First-principles data

Crystal, Space group, System, Method, Remark, EA [eV], experiment
GaAlPSb, P3m1, "(11-20) surface, 6.1 Å film", PBEsol, -, 4.68, -
baddeleyite-type hafnium oxide, -, "(001) slab, 5.2 Å thick layer", PBEsol, "doubtful: the cells may differ in a second way, such as a distortion that only some of them made, so their differences needn't come from the stated change", 2.89, HfO2 (phase not stated): electron affinity 2.7 eV
AuCu3OS, R3m, "(11-20) surface, 9.8 Å film", optB88-vdW, -, 4.67, -
lithium metagermanate (Li2GeO3), Cmc21, "(100) slab, 14.4 Å thick layer", PBEsol, -, 2.50, -
rhombohedral chromium(III) chloride, -, "atomically thin sheet, 2-layer stack", r2SCAN, -, 4.85, -
Sb3GaSe4Te2, Cm, "atomically thin sheet, 2-layer stack", LDA, doubtful, 4.97, -
cadmium metasilicate (CdSiO3), C2/m, "(100) slab, 20.2 Å thick layer", PBE, -, 4.90, -
Cd4HgS5, I-4m2, "(100) slab, 8.4 Å thick layer", LAK, -, 4.42, -
ZrTiO4, P2/c, "(001) surface, 10.3 Å film", LDA, -, 4.11, -
CrSiTe3, R-3, "sheet, 1 layer", PBE, -, 4.45, -
MgCdZn2S4, P3m1, "(11-20) slab, 3.9 Å thick layer", PBE+D3(BJ), -, 3.23, -
YScInN3, P3m1, "(11-20) slab, 6.7 Å thick layer", HSE06, -, 2.51, -